DFT results

crystal & system & theory & Seebeck coefficient at 900 K (doping 1e+18 per cm³) [μV/K] & Seebeck coefficient at 900 K (doping 1e+19 per cm³) [μV/K] & Seebeck coefficient at 900 K (doping 1e+20 per cm³) [μV/K] & Seebeck coefficient at 900 K (doping 1e+21 per cm³) [μV/K] \\
\hline
stillwellite-type PbBPO$_{5}$ & conduction-band electrons & r2SCAN + SOC & -758 & -560 & -362 & -168 \\